Simulation summary

* Ba2ZnO3 [Immm], +1% uniaxial strain along [100]: DFT-HSE06 calculated direct band gap 2.146 eV, directionally averaged hole effective mass (harmonic mean) 1.515 m₀, elastic strain energy 0.459 meV/atom, uniaxial stress σ (positive in tension) 0.961 GPa
* Co₆CuAg [Pmm2, no. 25], at 5 GPa: DFT-r2SCAN cell volume per atom 11.4 Å3/atom
* Pb6CdSTe6 [R3m], +1% biaxial strain in the (0001) plane: DFT (LDA) calculated direct band gap 0.606 eV
* TaZnAl₂ [I4/mmm, no. 139]: DFT-r2SCAN bulk modulus 142 GPa
* Hf₃Ta₂SbN₆ [P3m1, no. 156]: DFT-PBEsol enthalpy of formation -1.24 eV atom⁻¹
* Ba₂Zn₂Sn [C2/c, no. 15]: SOGGA average DOS within approximately ±0.2 eV of the Fermi level 0.671 states/eV per atom
* Y₄PdAl₃ [Pmm2, no. 25]: DFT-PBEsol enthalpy of formation -0.52 eV atom⁻¹
* CdCr₂GeO₆ [R3, no. 146]: DFT-PBEsol VRH shear modulus G 85.75 GPa, modulus of elasticity (Hill average) 225.6 GPa, elastic tensor component C11 341.3 GPa, elastic tensor component C12 169.6 GPa, elastic tensor component C13 139.6 GPa, elastic tensor component C33 273.0 GPa
* Mo2O3 [R-3c], -2% uniaxial strain along [11-20]: DFT-PBEsol average DOS within approximately ±0.2 eV of the Fermi level 0.145 states/eV per atom, elastic strain energy 4.408 meV/atom, uniaxial stress σ (positive in tension) -6.508 GPa
* SrY₂H₈ [P4/mmm, no. 123]: vdW-DF-C09 enthalpy of formation -0.52 eV atom⁻¹
* Pb₂TiSnO₆ [Pmm2, no. 25]: B3LYP+SOC calculated direct band gap 3.716 eV
* Ga₂SeS [R3m, no. 160]: PET-OMat-S+D3(BJ) (machine-learned potential) cell volume per atom 23.0 Å3/atom
* ZnMoO₄ [I4₁/a, no. 88]: DD-r2SCANH calculated direct band gap 3.598 eV; vs experimental value: ZnMoO4 (wolframite, P2/c): band gap = 3.22 eV
* Co4NiAl5 [P4/mmm]: DFT-PBEsol cell volume per atom 11.4 Å3/atom
* YBO2Se [Cmc21], -1.2% uniaxial strain along [010]: DFT-r2SCAN elastic strain energy 0.688 meV/atom, uniaxial stress σ (positive in tension) -0.803 GPa
* La₂Cr₃Si [P6₃/mmc, no. 194], in the U₂Cr₃Si lattice: DFT-PBEsol calculated E_g 0.00 eV
* HfZrGe₂O₈ [P4̄2m, no. 111]: DFT-PBEsol (remark: doubtful) ε_∞ (isotropic average) 5.977, long-wavelength index of refraction (isotropic average) 2.445
* BeCu2GeS4 [I-4], -0.5% biaxial strain in the (001) plane: HSE12s calculated E_g 2.62 eV
* Au₂GaSe₃ [Cc, no. 9], in the Au₂GaTe₃ lattice: N12 average DOS within approximately ±0.4 eV of the Fermi level 0.531 states/eV per atom
* MgCd₂ZnTe₄ [P3m1, no. 156]: DFT-r2SCAN enthalpy of formation -0.67 eV atom⁻¹
* Cu₂ZnGa₂S₅ [Cm, no. 8], (010)-plane biaxial strain: +1.2%: DFT-r2SCAN calculated direct band gap 0.775 eV
* CoNi [Pnma, no. 62]: r2SCAN+rVV10 average DOS within approximately ±0.2 eV of the Fermi level 0.672 states/eV per atom, spin polarization around the Fermi energy -60.82 %, maximum spin magnetic moment on a single atom 1.992 μ_B; vs experimental value: CoNi (Fm-3m): ordered moment = 1.8 μB (for Co, neutron diffraction)
* Zr3Ni4Ge4 [Immm]: SevenNet-l3i5 (machine-learned potential) VRH shear modulus G 60.72 GPa, modulus of elasticity (Hill average) 161.4 GPa, Poisson's ratio from the Hill-averaged bulk and shear moduli 0.329, longitudinal acoustic velocity (polycrystalline average) 5.492 km s⁻¹, shear sound speed (polycrystalline) 2.772 km s⁻¹, Debye temperature from elastic wave velocities 373.0 K
* rock-salt TlCl, (110)-plane biaxial strain: +1%: AM05 calculated direct band gap 2.458 eV; vs experimental value: unstrained TlCl (Pm-3m): smallest direct gap = 3.42 eV